DFT results

formula	system	method	remark	result
the reaction CCCHO* → HCO* + C2* on Ir(100)	-	harmonic transition-state theory on RPBE//rev-vdW-DF2	-	log10 kf(200 °C) in s⁻¹ 5.4; log10 kf(300 °C) in s⁻¹ 6.8; log10 kf(400 °C) in s⁻¹ 7.8; base-10 logarithm of the per-site reverse rate constant in s⁻¹ at 300 °C and unit coverages 7.5
SiOC(CH3)(CHC(CH3)(O))* → acac* + Si* on the Rh(100) surface	acac: acetylacetonate	harmonic transition-state theory on RPBE//rev-vdW-DF2	the barrier may be too low, as DFT didn't follow the whole path	log10 kf(200 °C) in s⁻¹ 6.0; log10 kf(300 °C) in s⁻¹ 7.2; log10 kf(400 °C) in s⁻¹ 8.1; base-10 logarithm of the per-site reverse rate constant in s⁻¹ at 300 °C and unit coverages 7.3
the reaction HCHO* → CH2* + O* on Al/Cu-terminated θ-CuAl2(101)	-	harmonic transition-state theory on r2SCAN+rVV10//rev-vdW-DF2	the same calculation in rev-vdW-DF2 missed its lab check on barriers	log10 kf(200 °C) in s⁻¹ 6.8; log10 kf(300 °C) in s⁻¹ 7.9; log10 kf(400 °C) in s⁻¹ 8.7; base-10 logarithm of the per-site reverse rate constant in s⁻¹ at 300 °C and unit coverages -5.6; log10 of the reactive sticking probability at 300 °C 0.0
reaction Al(Me-amd)(C2H5)2* → Al(C2H5)2* + Me-amd* on Al-terminated NiAl(100)	Me-amd: N,N'-dimethylacetamidinate	harmonic transition-state theory on optB88-vdW//rev-vdW-DF2	the same calculation in rev-vdW-DF2 missed its lab check on barriers; a bond is so stretched that an adsorbate may be little more than its pieces	log10 kf(200 °C) in s⁻¹ 5.5; log10 kf(300 °C) in s⁻¹ 6.9; log10 kf(400 °C) in s⁻¹ 7.9